Simulation summary

With r2SCAN+U, we obtain for La2CoIrO6 [P21/c] an rms displacement of La along the a axis at 298 K of 0.080 Å, a b-axis RMS displacement of La at 298 K of 0.078 Å, a root-mean-square displacement of lanthanum along the c axis at 298 K of 0.076 Å, an rms displacement of Co along the a axis at 298 K of 0.074 Å, a b-axis RMS displacement of Co at 298 K of 0.072 Å and a root-mean-square displacement of cobalt along the c axis at 298 K of 0.068 Å.
With r2SCAN+rVV10, we obtain for C6H10CdCl4N2 [P21/c] an rms displacement of N along the a axis at 298 K of 0.139 Å, a b-axis RMS displacement of N at 298 K of 0.185 Å, a root-mean-square displacement of nitrogen along the c axis at 298 K of 0.182 Å, an rms displacement of H along the a axis at 298 K of 0.191 Å, a b-axis RMS displacement of H at 298 K of 0.247 Å and a root-mean-square displacement of hydrogen along the c axis at 298 K of 0.244 Å.
With r2SCAN+rVV10, we obtain for C8H14O12Sr2 [P21/c] an rms displacement of Sr along the a axis at 298 K of 0.100 Å, a b-axis RMS displacement of Sr at 298 K of 0.104 Å, a root-mean-square displacement of strontium along the c axis at 298 K of 0.093 Å, an rms displacement of H along the a axis at 298 K of 0.180 Å, a b-axis RMS displacement of H at 298 K of 0.201 Å and a root-mean-square displacement of hydrogen along the c axis at 298 K of 0.186 Å.
With DFT (r2SCAN), we obtain for La3UO6Cl3 [P63/m] a root-mean-square displacement of chlorine along the c axis at 298 K of 0.103 Å and an rms thermal displacement of Cl atoms normal to the c axis at 298 K of 0.113 Å.
With r2SCAN+rVV10, we obtain for the potassium gadolinium telluride KGdTe4 [P4/nbm] a root-mean-square displacement of potassium along the c axis at 298 K of 0.138 Å, an rms thermal displacement of K atoms normal to the c axis at 298 K of 0.163 Å, a root-mean-square displacement of gadolinium along the c axis at 298 K of 0.131 Å, an rms thermal displacement of Gd atoms normal to the c axis at 298 K of 0.098 Å, a root-mean-square displacement of tellurium along the c axis at 298 K of 0.137 Å and an rms thermal displacement of Te atoms normal to the c axis at 298 K of 0.109 Å.
With r2SCAN+U, we obtain for the magnesium chromium oxide MgCr2O6 [Amm2] an rms displacement of Mg along the a axis at 298 K of 0.096 Å, a b-axis RMS displacement of Mg at 298 K of 0.096 Å, a root-mean-square displacement of magnesium along the c axis at 298 K of 0.162 Å, an rms displacement of Cr along the a axis at 298 K of 0.084 Å, a b-axis RMS displacement of Cr at 298 K of 0.106 Å and a root-mean-square displacement of chromium along the c axis at 298 K of 0.159 Å.
Calculations on intermetallic Hf2Hg [I4/mmm] with DFT (r2SCAN) yield a root-mean-square displacement of hafnium along the c axis at 298 K of 0.081 Å, an rms thermal displacement of Hf atoms normal to the c axis at 298 K of 0.078 Å, a root-mean-square displacement of mercury along the c axis at 298 K of 0.115 Å and an rms thermal displacement of Hg atoms normal to the c axis at 298 K of 0.102 Å.
Calculations on CrB-type CaSi with DFT (r2SCAN) yield an rms displacement of Ca along the a axis at 298 K of 0.091 Å, a b-axis RMS displacement of Ca at 298 K of 0.092 Å, a root-mean-square displacement of calcium along the c axis at 298 K of 0.089 Å, an rms displacement of Si along the a axis at 298 K of 0.092 Å, a b-axis RMS displacement of Si at 298 K of 0.090 Å and a root-mean-square displacement of silicon along the c axis at 298 K of 0.080 Å.